formula  symmetry  system  theory  remark  result  lab value
zinc telluride (ZnTe)  -  (110) facet, thickness t = 8.5 Å  DFT-PBE  doubtful: it includes the strain energy of another functional's geometry  surface formation energy 0.3 J/m^2  surface energy = 0.56 J/m² ((110) face, fracture energy, fracture experiments)
ordered AlP$_{0.5}$As$_{0.5}$  P3m1  neutral missing arsenic atom (VAs) (site 2 of 2), 32-atom supercell  PBEsol+D3(BJ)  doubtful: the moment doesn't fit the electron count, so bands are partly filled on this k-mesh  total spin magnetic moment of the cell 0.779 μB; maximum local spin moment 0.046 μB  -
Al2O3  R-3  (11-20) surface, 4.8 Å film  CHGNet 0.3.0 (machine-learned potential)  -  surface formation energy 1.1 J/m^2  Al2O3 (phase not stated): mean surface energy = 0.905 J/m² (face)
thenardite (anhydrous sodium sulfate)  Fddd  neutral oxygen interstitial (O$_{\mathrm{i}}$), 28-atom supercell  DFT-PBE  -  max. displacement of host atoms 0.705 Å  -
ordered Mg$_{0.5}$Zn$_{0.5}$WO$_4$  P2  vanadium-for-tungsten substitution (site 1 of 2), 1 in every 8 substituted  optB88-vdW  doubtful: it includes the strain energy of another functional's geometry  substitutional energy 1.7 eV  -
TiGeO$_4$  Pnc2  aluminum-for-titanium substitution (AlTi), 1 in every 4 substituted  DFT-PBE  -  theoretical max. energy gap near E$_F$ 2.334 eV; theoretical ε(lowest unoccupied) − ε(highest occupied) 0.000 eV  -
SnCd$_2$Se$_2$Te(11$\bar{2}$0) surface  P$\bar{3}$m1  thickness t = 8.3 Å  DFT-PBEsol  doubtful  electronic density of states near the Fermi level (within about 0.2 eV) 0.088 states/eV per atom  -
NbW2MoS8  P-6m2  neutral W interstitial, 36-atom cell, from the pure elements  optB86b-vdW  doubtful: it includes the strain energy of another functional's geometry  ΔE$_f$ 3.2 eV  -
HfPt$_2$S$_6$  P$\bar{3}$1m  two-dimensional crystal, 1 monolayer  PBE+D3(BJ)  -  ionization potential (IP) 6.2 eV  -
Cu2Sb-type MnAlGe  P4/nmm  (100) surface, 9.7 Å film  rev-vdW-DF2  -  work function Φ 4.7 eV  -
HfMoCN(11$\bar{2}$0) surface  P3m1  thickness t = 4.4 Å  MACE-MPA-0 (machine-learned potential)  -  surface formation energy 2.2 J/m^2  -
BN  P-6m2  sheet, 2 layers  DFT-PBE  -  hole effective mass m$_h$* harmonically averaged over directions 1.132 m_e  -